Simulation summary

Task: estimate the HSE06-D3(BJ) on r²SCAN+rVV10 geometries result for an antiparallel two-layer stack whose upper MgBr2 layer glides over the lower ZrSe2 layer from AbC AcB to AbC BaC stacking order (stacking written from the bottom layer up, anion sites capitalized, lattice mismatch fully accommodated by strain) (remark: not checked against measurements).
Answer: change in electrostatic potential difference across the slab (vacuum above minus vacuum below) -32.5 mV and out-of-plane 2D switchable polarisation (magnitude of ΔP_z/2) 0.144 pC/m

Task: estimate the HSE06-D3(BJ) on r²SCAN+rVV10 geometries result for a bilayer of GaSe-type Ga2SeTe (Te-Ga-Ga-Se from the bottom) on SnSe2 sliding from AbC AbbA to AbC BccB stacking (stacking written from the bottom layer up, anion sites capitalized, lattice mismatch fully accommodated by strain) (remark: not checked against measurements).
Answer: change in electrostatic potential difference across the slab (vacuum above minus vacuum below) -1.9 mV and out-of-plane 2D switchable polarisation (magnitude of ΔP_z/2) 0.008 pC/m

Q: What does r²SCAN+rVV10 give for a bilayer of α-In2Se3-type Al2Se3 (fourfold side down) sliding from AbBcA BaAcB to AbBcA CbBaC stacking (site order: bottom to top, uppercase = anion) (remark: not checked against measurements; rough, as the gap is nearly or fully closed)?
A: The change in electrostatic potential difference across the slab (vacuum above minus vacuum below) is 4.5 mV, the out-of-plane 2D switchable polarisation (magnitude of ΔP_z/2) is 0.020 pC/m, the interlayer binding energy (in AbBcA BaAcB stacking) is 15.31 meV/Å² and the peak interlayer shear stress (out of AbBcA BaAcB stacking) is 270 MPa.

Task: estimate the HSE06-D3(BJ) on r²SCAN+rVV10 geometries result for HfSSe(Se-Hf-S)/HfS2 on sliding AbC AcB → AbC BaC, HfSSe on top and its atoms listed from the bottom (stacking written from the bottom layer up, anion sites capitalized, lattice mismatch fully accommodated by strain) (remark: not checked against measurements).
Answer: change in electrostatic potential difference across the slab (vacuum above minus vacuum below) -77.4 mV and out-of-plane 2D switchable polarisation (magnitude of ΔP_z/2) 0.343 pC/m

Task: estimate the LDA result for a bilayer of GaSe-type Ga2SeTe (Se-Ga-Ga-Te from the bottom) on ZrSe2 sliding from AbC AbbA to AbC BccB stacking (stacking written from the bottom layer up, anion sites capitalized, lattice mismatch fully accommodated by strain) (remark: not checked against measurements; rough, as the gap is nearly or fully closed).
Answer: change in electrostatic potential difference across the slab (vacuum above minus vacuum below) -32.2 mV, out-of-plane 2D switchable polarisation (magnitude of ΔP_z/2) 0.142 pC/m, energy barrier to sliding out of AbC AbbA stacking 37.94 meV per unit cell, activation energy for interlayer sliding per unit area from AbC AbbA stacking 3.052 meV/Å^2, sliding energy barrier per cell from AbC BccB stacking 4.54 meV per unit cell and peak interlayer shear stress (out of AbC AbbA stacking) 585 MPa

Task: estimate the rev-vdW-DF2 result for a parallel bilayer of H-WTe2 on ZrS2 sliding from AbC AbA to AbC BcB stacking (stacking written from the bottom layer up, anion sites capitalized, lattice mismatch fully accommodated by strain) (remark: not checked against measurements; rough, as the gap is nearly or fully closed).
Answer: change in electrostatic potential difference across the slab (vacuum above minus vacuum below) -59.3 mV and out-of-plane 2D switchable polarisation (magnitude of ΔP_z/2) 0.263 pC/m